An O atom (of a hydroxyl; neighbours Ga at 1.89 Å (which has 4 O), In at 2.22 Å (6 O); H at 0.966 Å; 0.97 Å from the defect) at interstitial H (charge +1; as a hydroxyl; nearest metals Ga at 2.5 Å, In at 2.7 Å, In at 3.0 Å, In at 3.3 Å and Zn at 3.5 Å) in amorphous 2:1:1 indium-gallium-zinc oxide (1 eV broadening, energy scale calibrated to ZnO's measured peak) was studied in LAK with a full core hole on r2SCAN geometries (remark: not checked against measurements; a learned potential made the glass), where its O K-edge XAS peak cross-section (1st of 2 peaks) equals 1.81 Mb and its absolute height of the 2nd of 2 peaks in the oxygen K-edge absorption spectrum equals 0.70 Mb.
The (10-10) facet of indium nitride (InN) in P6$_3$mc, hexagonal (wurtzite structure, 18.4 Å slab, relaxed in the 1×1 cell, cut between atomic planes 2.05 Å apart, with In and N outermost on both sides, for the In atom 0.93 Å below the outermost atom) was studied in r2SCAN meta-GGA, where its atomic displacement along the outward surface normal from the bulk-truncated position equals 0.09 Å, its displacement parallel to the surface from the ideal bulk site equals 0.01 Å, its Bader effective charge Q equals 1.54 e and its d$_{min}$(In-N) equals 2.107 Å.
Within r2SCAN+rVV10, the band of the up-and-down vibration of H bonded to three Rh (2 modes per cell) at the reacting site after the step H2 → H* + H* (H2 dissociates at a bond to H) on pristine Rh(111) (1.0 nm² cell) (remark: not checked against measurements; the product may have lower forms) is found to have an integrated IR absorption intensity per cell, polarised along the surface normal of 0.5 km/mol.
Be on B's site next to Be on B's site in BN in F-43m (charge -1, spin 1/2, about C2v symmetry, nucleus: N with 3 B at 1.53 to 1.55 Å and 1 Be at 1.68 Å, 2.6 Å from the atom with the most spin, mean of 2 alike) was studied in HSE06 hybrid DFT, where its a$_{iso}$(¹⁴N) equals 9.69 MHz, its nitrogen-14 anisotropic hyperfine parameter (A∥ − a)/2 equals 6.59 MHz, its ¹⁴N nuclear quadrupole coupling constant equals -1.13 MHz, its η$_{EFG}$ equals 0.36, its ∫(ρ↑ − ρ↓) dV over the atom's Voronoi cell equals 0.108 electrons and its spin-up minus spin-down s occupation in the atom's PAW sphere equals 0.005 electrons.
Within r2SCAN with HSE06 band edges, the Au interstitial in cubic boron arsenide in F-43m, cubic (in the growth that favours it most, with chemical potentials relative to the elements of -0.12 eV for Au) (remark: a lower state may be missing; the defect may not keep this charge in a larger cell; not checked against measurements) is found to have a formation energy (charge -2, Fermi level at VBM) of 12.16 eV.
Within r2SCAN meta-GGA, a Si dangling bond (backed by one Ge, one O and one Si) near the interface of HfO$_2$/SiO$_2$ on Si$_{0.5}$Ge$_{0.5}$(001) strained to Si (0.4 Å into the Si0.5Ge0.5 from interface 4, the lower (001) face of Si0.5Ge0.5 against SiO2, total charge 0, reaction: among the atoms of Si• + HF, a step that breaks Hf-F and forms Si-F) (remark: one path at one site in one model; a more direct path may be much lower; not checked against measurements) is found to have an energy of the transition state with respect to the neutral dangling bond plus free HF of -0.36 eV.
An O monovacancy next to a substitutional Hf impurity at the Ge site in quartz-type germanium dioxide (charge +1, spin 1/2, about C1 symmetry, nucleus: Ge with 4 O at 1.73 to 1.75 Å, 3.19 Å from the atom with the most spin) was studied in PBEsol on HSE06 geometries (remark: this charge is never the stable one; the isotropic part lacks core polarization), where its isotropic component of the germanium-73 hyperfine tensor equals -30.7 MHz and its ⁷³Ge dipolar hyperfine constant T (A∥ = a$_{iso}$ + 2T) equals -1.12 MHz.
Within r2SCAN+rVV10, the removal of one surface atom as SiH4(g) on initially bare 4H-SiC(11-20), after adsorbing 29.8 H per nm² (1.07 nm² cell) (remark: not checked against measurements; a rebuilt layer, which a real surface needn't reach; an upper bound) is found to have an E$_{removal}$ (easiest site found, any ligands from the surface) of 2.41 eV.
Within r2SCAN meta-GGA, La on Zr's site next to Sc on Hf's site in HfZrO4 in Pc (an ordered alloy, in its lowest form at each charge) (remark: the pair may not be bound; not checked against measurements) is found to have a V$_{rel}$ (q = -2, E$_F$ = VBM) of 14.7 Å3, a ΔV$_{rel}$ (q = -2, E$_F$ = E$_C$) of 10.5 Å3, a biaxial strain coefficient of the formation energy ((001) plane, tensile strain positive) in charge state -2, Fermi energy at the valence-band maximum of -242 meV/% and a rate of change of formation energy with axial tensile strain, stress applied along [100] only, charge -2, electron chemical potential at the valence band maximum of -22 meV/%.
Within PBE0-D3(BJ) on r2SCAN+rVV10 geometries, the reaction Si-O + CH3OH → Si-OCH3 + H-O of one molecule with one Si-O bond in H-free amorphous silicon oxycarbide with 9 at.% C (Si$_{42}$C$_{10}$O$_{64}$ model) (at one 1.67 Å bond picked for a low transition state, with the attacked Si bonded to 4 O, and the leaving O to 2 Si at an angle of 158° to the bond) (remark: barely checked against measurements; the glass is a bond-switching model; other bonds change too; probably about 0.2 eV too low, to judge by coupled cluster on molecules; includes the molecule's move from another atom, where it may react more easily) is found to have an energy barrier relative to the most stable pre-reaction complex at the bond of 0.59 eV.
Within r2SCAN meta-GGA, near-interfacial V_O in an amorphous HfO$_2$/Al$_2$O$_3$ bilayer, both layers amorphous (5.5 Å into the amorphous HfO2 from interface 1) (remark: one site in one model; shallow levels aren't counted; a lower structure may be missing) is found to have a thermodynamically stable charge state with E$_F$ at the valence band maximum of amorphous HfO$_2$ of 2 e and a q at E$_F$ = E$_{CBM}$ of amorphous HfO$_2$ of 0.00 e.
Within r2SCAN meta-GGA, an In atom (bonded to 5 O at 2.06 to 2.21 Å) in amorphous In-Ga-Zn oxide (In:Ga:Zn = 5:1:6) (defect-free, quenched sample 5) (remark: such values missed their lab check, which had only other elements; a learned potential made the glass) is found to have a ¹¹⁵In quadrupolar coupling constant C_Q of -137 MHz and a quadrupolar asymmetry of 0.52.
Within DD-r2SCAN, a substitutional C impurity at the O site in wurtzite zinc oxide in P6$_3$mc, hexagonal (net spin 0 μB at charge +6 and 1 μB at charge +5, in a metastable form at charge +6) (remark: one charge is never the lowest (negative U); an unsure charge correction; one vibration describes it poorly; such barriers missed their lab check, and real ones can be far lower) is found to have a classical h⁺ capture barrier (CCD curve crossing, q$_{initial}$ = +5) of 0.03 eV.
Within HSE06 on r2SCAN geometries, an In atom (neighbours O at 2.12, 2.12, 2.14, 2.14 and 2.18 Å; nearest metal Ga at 3.27 Å; 2.84 Å from the defect) at interstitial H (charge +1; as a hydroxyl; nearest metals In at 2.4 Å, In at 2.6 Å, Ga at 2.8 Å, In at 2.8 Å and In at 3.0 Å) in indium gallium oxide (amorphous, 3 In per 1 Ga) (remark: such values missed their lab check, which had only other elements; a learned potential made the glass; includes a lasting rearrangement of the glass) is found to have a ¹¹⁵In quadrupolar coupling constant C_Q of 293 MHz and a quadrupolar asymmetry of 0.29.
A substitutional Ge impurity at the Mo site in AlMo$_3$ in Pm-3n, cubic was studied in RPBE on r2SCAN geometries (remark: not checked against measurements), where its solution energy of Ge relative to bulk Ge and bulk Mo equals 1.56 eV.
Within r2SCAN+rVV10, the etch step *NH + HF(g) → F (on 1 Zr) + *NH-H (HF splitting its H-F bond; once the site has reacted with 1 HF) on pristine ZrN(100) surface (1.36 nm² cell) (remark: not checked against measurements) is found to have an E$_{ads}$ before reaction (negative = bound) of -1.34 eV and a reaction energy relative to the separated reactants of -2.22 eV.
the reaction Ir(cod)(Cp)* → Ir(Cp)* + cod* on Ir(111) precovered with 7.4 O per nm² (1.61 nm² cell, cod: 1,5-cyclooctadiene) was studied in harmonic transition-state theory on rev-vdW-DF2 (remark: this method missed its lab check on clean surfaces' barriers; DFT didn't follow the whole path; may be too fast, as any rise to the separated fragments isn't counted), where its log10 k$_f$(200 °C) in s⁻¹ equals -2.2, its log10 k$_f$(300 °C) in s⁻¹ equals 0.6 and its log10 k$_f$(400 °C) in s⁻¹ equals 2.6.
solid C7H21B3ClN5 (SMILES CN(C)B1N(C)B(Cl)N(C)B(N(C)C)N1C) (molecular crystal, space group P21/c, 4 formula units per primitive cell) was studied in rev-vdW-DF2, where its crystal density equals 1.270 g/cm3 and its lattice constant along the unique axis equals 10.244 Å.
Within harmonic transition-state theory on optB88-vdW//rev-vdW-DF2, SiH$_3$N(CH$_3$)$_2$* → N(CH$_3$)$_2$* + SiH$_3$* on the Co/Si-terminated CoSi(100) surface with 0.6 iPr-dad nm⁻² preadsorbed (1.56 nm² cell, iPr-dad: 1,4-diisopropyl-1,4-diazabutadiene) (remark: the same calculation in rev-vdW-DF2 missed its lab check on clean surfaces' barriers; only an estimate, as no saddle converged; may be too fast, as any rise to the separated fragments isn't counted) is found to have a log₁₀ of the reaction probability per gas-surface collision at 300 °C, without blocking by the layer of 0.0.
Within HSE06 hybrid DFT, near-interfacial V_O (H added) in SiO$_2$/Si(001) (0.5 Å into the amorphous SiO2 from interface 1) (remark: one site in one model; the passivant doesn't stay bonded at the defect; its rebonding leaves an atom further out short of a bond) is found to have a M$_{tot}$ (spin) for charge state +3 of 0.00 μB, a minimum bond length at the H atom (H–O bond), charge state +3 of 0.986 Å and an IAO charge on the hydrogen atom (q = +3) of 0.42 e.
Within r2SCAN meta-GGA, an H atom (neighbours Zn at 1.70 Å (which has 4 O), Zn at 1.83 Å (4 O); nearest O at 2.60 and 2.76 Å) at interstitial H (charge -1; as H on metal; nearest metals Zn at 1.7 Å, Zn at 1.8 Å, Zn at 2.8 Å, Zn at 3.1 Å and In at 3.5 Å) in indium zinc oxide (amorphous, 1 In per 1 Zn) (remark: such values missed their lab check, which had only other elements; a learned potential made the glass; usually not the lowest form at this charge) is found to have a quadrupolar coupling C_Q(²H) of 0.034 MHz and a quadrupolar asymmetry of 0.89.
2H-WSe$_2$:Br (P63/mmc, [Br] = 6.7×10²⁰ cm⁻³, 2.08% of Se sites) (bulk layered crystal, periodic array of neutral dopants, at the undoped r2SCAN+rVV10 lattice, no spin-orbit coupling) was studied in r2SCAN on r2SCAN+rVV10 geometries (remark: not checked against measurements), where its band velocity at the Fermi surface normalized to the undoped band's (corrected for the dopant array's band folding) equals 0.88, its Bloch spectral weight of the unfolded band at the Fermi level E$_F$ equals 72 %, its fraction of the band's weight on bromine at the Fermi surface equals 2.5 % and its contribution of the replaced host atom to the band at the Fermi surface before doping equals 0.5 %.
A C atom (bonded to O and Co, and to O of the surface) of intact adsorbed dicobalt hexacarbonyl tert-butylacetylene on clean α-Al$_2$O$_3$(0001) (coverage 0.73 per nm²) was studied in PBEsol ΔSCF on r2SCAN+rVV10 geometries (remark: its lab check passed, but had no case like this; a bond of the surface opens; less sure, as electrons probably drifted into a level that the hole pulls down), where its E$_B$(C 1s) (adsorbate-free surface E$_{vac}$ = 0, calibrated to one experimental line) equals 293.23 eV.
The reaction Si-C + HCl → Si-Cl + H-C of one molecule with one Si-C bond in amorphous SiOCN containing 11 atomic percent hydrogen (modeled as Si$_{40}$O$_{40}$N$_{18}$C$_{10}$H$_{14}$) (at one 1.98 Å bond picked for a low transition state, with the attacked Si bonded to 3 O and 1 C, and the leaving C to 2 H and 2 Si at angles of 101°, 102° and 140° to the bond) was studied in r2SCAN on r2SCAN+rVV10 geometries (remark: not checked against measurements; the glass is a bond-switching model; includes a lasting rearrangement of the glass), where its ΔE(free molecule + empty glass → pre-reaction complex) equals 0.42 eV.
The band of the O-H stretch of weakly hydrogen-bonded OH bonded to Si (the lower in wavenumber of 2 such; one mode per cell) at the reacting site before the step Zr-O-H* + HfCl4 → Zr-O-HfCl3* + HCl (earlier: ZrCl4 binds at O-H and loses Cl as HCl, then H2O replaces the grafted group's Cl with OH, releasing HCl (three times)) on α-cristobalite SiO$_2$(101) surface with 4.9 single silanol groups per nm² (1.6 nm² cell) was studied in DFT (PBEsol) (remark: such values missed their lab check in r2SCAN+rVV10), where its harmonic normal-mode frequency equals 3479 cm^-1.
Within r2SCAN meta-GGA, the (1 1 1) facet of magnesium aluminate (MgAl$_2$O$_4$) in Fd-3m, cubic (spinel structure, 18.7 Å slab, relaxed in the 1×1 cell, a corrugated cut whose sides interlock by 0.65 Å, with Mg outermost on one side and O on the other, on the side cut with O outermost, for the Al atom 1.19 Å below the outermost atom) (remark: may depend on the slab's thickness) is found to have an atomic displacement along the outward surface normal from the bulk-truncated position of -0.19 Å, a displacement parallel to the surface from the ideal bulk site of 0.35 Å, a Bader effective charge Q of 2.45 e, a d$_{min}$(Al-O) of 1.706 Å and an atomic moment μ$_{at}$ of 0.00 μB.
Within r2SCAN meta-GGA, the B interstitial in AlTa$_2$C in P6$_3$/mmc, hexagonal (most stable site, B takes a site of C and pushes that atom out, B next to 6 Ta, host C displaced off the lattice sites, B taken from α-rhombohedral B) (remark: not checked against measurements; the lowest interstitial has a host atom off its site, which may take a high barrier to reach; in the undisturbed crystal it would dissolve less, bind to vacancies more strongly and perhaps move faster) is found to have a solution energy E$_{sol}$ excluding zero-point energy of 0.93 eV.
α-In$_2$Se$_3$-type AlGaTe$_3$ QL, atomic order Te-Al-Te-Ga-Te (bottom first) (the polar form is the one with its fourfold metal below, in a form with sixfold metals and the middle anion off-centre, on its own relaxed lattice) was studied in DFT-LDA (remark: not checked against measurements; rough, as the gap is nearly or fully closed; the gap closes away from the polar form, so it's sensitive to the k-mesh; the polar form is unstable), where its energy difference ΔE with respect to the polar phase equals -158.36 meV per 5-atom cell.
Within r2SCAN meta-GGA, a substitutional Zn impurity at the Al site next to a substitutional Zn impurity at the Al site in wurtzite aluminum nitride in P6$_3$mc, hexagonal (in its lowest form at each charge) (remark: the spin is unsure; not checked against measurements) is found to have a V$_{rel}$ (q = +1, E$_F$ = VBM) of 6.6 Å3, a ΔV$_{rel}$ (q = +1, E$_F$ = E$_C$) of 13.4 Å3, a biaxial strain coefficient of the formation energy ((001) plane, tensile strain positive) in charge state +1, Fermi energy at the valence-band maximum of -114 meV/%, a minimum ∂E$_{form}$/∂ε over orientations, uniaxial tension along [100] with lateral relaxation, charge state +1, Fermi level at E$_v$ of -66 meV/% and a max. dE_f/dε over orientations (uniaxial stress ∥ [100], tensile ε > 0, q = +1, E$_F$ = E$_{VBM}$) of 10 meV/%.
Within r2SCAN meta-GGA, an O atom (bonded to 2 In and 1 Zn; 2.85 Å from the defect) at an O vacancy (charge 0; the missing O was bonded to 3 In and 2 Zn; nearest metals Zn at 1.6 Å, In at 1.9 Å, In at 2.4 Å, Zn at 2.4 Å and In at 2.7 Å) in amorphous In-Zn oxide (In:Zn = 1:2) (remark: such values missed their lab check; a learned potential made the glass; includes a lasting rearrangement of the glass) is found to have a ¹⁷O quadrupole coupling constant (C_Q) of -3.34 MHz and a quadrupolar asymmetry of 0.78.
An H on metal at interstitial H (charge -1) in amorphous In-Ga-Zn oxide (In:Ga:Zn = 3:2:1) was studied in LAK on r2SCAN geometries (remark: such values missed their lab check, which had only other elements; a learned potential made the glass; some sites aren't minima in HSE06; some sites include a lasting rearrangement of the glass; most sites probably have a lower form), where its mean abs(C_Q) of ²H over 4 sites coordinated by 1 In and 1 Ga equals 0.066 MHz and its mean abs(C_Q) of ²H over 7 sites coordinated by 1 In and 1 Zn equals 0.064 MHz.
polar orthorhombic (Pca21) ZrO2 with Zn on 3.12% of the cation sites and compensating vacancies on 1.56% of the O sites ((111) film at +2% biaxial strain, one quasi-random Zr31ZnO63 cell, uniform polarization reversal through the tetragonal structure) was studied in r2SCAN+rVV10, where its mean anion shift relative to the cation sublattice equals 0.478 Å and its effective charge per anion over the polarisation reversal path equals -1.96 e.